Simulation summary

Q: What does HSE06 at r²SCAN's lattice give for O-site C in α-Al₂O₃ (charge -1, C2 symmetry, local vibrational mode: the highest of 2) (remark: its lab check passed, but had no case like this)?
A: The harmonic frequency is 978 cm-1.

Q: What does r²SCAN+rVV10 give for a gain peak (mostly the Si-H stretch of SiH bonded to three C; the higher in wavenumber of 2 such) in the infrared difference spectrum (after less before, reacting groups only, field normal to the surface, 20 cm-1 line width) of the step SiH4(g) → SiH3* + H* (at two bonded surface atoms (bare Si and bare C)) on 4H-SiC(112̄0) covered with hydrogen except at the reacting site (1.1 nm² cell) (remark: the product may have lower forms)?
A: The harmonic vibrational frequency is 2226 cm-1.

Q: What does PBEsol at r²SCAN's lattice give for Hf-site Sn neighboring Hf-site Si in monoclinic HfO₂ (P2₁/c, monoclinic) (charge -2, C1 symmetry, local vibrational mode: the 2nd highest of 3) (remark: its lab check passed, but had no case like this; the structure may be metastable in r2SCAN)?
A: The harmonic frequency is 854 cm-1.

Task: estimate the DFT (PBEsol) result for the band of the scissor of SiH2 bonded to two O (one mode per cell) at the reacting site after the step O-H* + O-SiH3* → (O)2SiH2* + H2 (earlier: SiH3(NiPr2) binds at O-H and loses NiPr2 as HNiPr2) on amorphous SiO2 with 4.1 OH per nm² (1.5 nm² cell) (remark: such values missed their lab check in r2SCAN+rVV10; one small patch, and a learned potential made the glass; the product may have lower forms).
Answer: harmonic vibrational frequency 948 cm-1

Q: What does r2SCAN meta-GGA give for an interstitial H atom neighboring Ga-site Zn in GaP (charge 0, C3v symmetry, local vibrational mode: the highest of 4, mainly a stretch of P-H)?
A: The harmonic frequency is 2446 cm-1, the ω_harm (64-site cell, 1 k-point) is 2459 cm-1 and the harmonic wavenumber with deuterium substituted for the hydrogen atom of the defect is 1753 cm-1.

Task: estimate the r2SCAN meta-GGA result for B on Si's site next to C on N's site in β-Si3N4 (P63/m) (charge +2, C1 symmetry, local vibrational mode: the highest of 3, mainly a stretch of N-C).
Answer: harmonic frequency 1303 cm-1, vibrational frequency in the harmonic approximation with the defect's C labelled as ¹³C rather than ¹²C 1275 cm-1 and harmonic vibrational frequency with one ¹⁴N atom 1.34 Å from the defect's C replaced by ¹⁵N 1285 cm-1

Task: estimate the ωB97X-D3(BJ) result for gaseous AsOCl2⁻ (singlet, anion of: dichlorooxoarsenic).
Answer: harmonic wavenumber of normal mode 1 of 6 in order of increasing frequency 123 cm-1, harmonic wavenumber of normal mode 2 of 6 in order of increasing frequency 206 cm-1, harmonic wavenumber of normal mode 3 of 6 in order of increasing frequency 241 cm-1, harmonic wavenumber of normal mode 4 of 6 in order of increasing frequency 291 cm-1, harmonic wavenumber of normal mode 5 of 6 in order of increasing frequency 328 cm-1 and harmonic wavenumber of normal mode 6 of 6 in order of increasing frequency 996 cm-1

Task: estimate the HSE06 at r²SCAN's lattice result for an interstitial C atom in monoclinic Ga₂O₃ (charge +2, C1 symmetry, local vibrational mode: the 2nd highest of 3, mainly a stretch of O-C) (remark: its lab check passed, but had no case like this).
Answer: harmonic frequency 1361 cm-1

Q: What does DFT (PBEsol) give for the band of the antisymmetric deformation of SiH3 bonded to Si (2 modes per cell) at the reacting site after the step Si2H6(g) → Si2H5* + H* (at two bonded surface atoms (bare Ge and bare Ge)) on (110)-oriented germanium with hydrogen surface termination outside the reaction site (1.4 nm² cell) (remark: the product may have lower forms)?
A: The intensity-weighted band centre (harmonic) is 879 cm-1.

Q: What does rev-vdW-DF2 give for the band of the scissor of PH2 bonded to P (one mode per cell) at the reacting site after the step PH3(g) + H* → PH2* + H2(g) (at a surface P atom; with one H on each dimer) on H-covered In0.5Ga0.5P(001)-2×2 (1.3 nm² cell) (remark: the product may have lower forms)?
A: The harmonic vibrational frequency is 1060 cm-1.

Q: What does DFT (PBEsol) give for the band of the scissor of CH2 bonded to C and three Ru (one mode per cell) at the reacting site before the step Et* + H* → C2H6 (earlier: C2H6 dissociates at a bond to H) on bare ruthenium (0001) substrate (1.0 nm² cell) (remark: such values missed their lab check in r2SCAN+rVV10)?
A: The harmonic vibrational frequency is 1046 cm-1.

Task: estimate the rev-vdW-DF2 result for the band of the bend of OH bonded to three La (the 3rd highest in wavenumber of 6 such; one mode per cell) on hydroxyl-covered (0001) facet of hexagonal-phase La₂O₃ (10.0 OH/nm²) (1.2 nm² cell) (remark: such values missed their lab check in r2SCAN+rVV10; one of several forms of this termination).
Answer: harmonic vibrational frequency 738 cm-1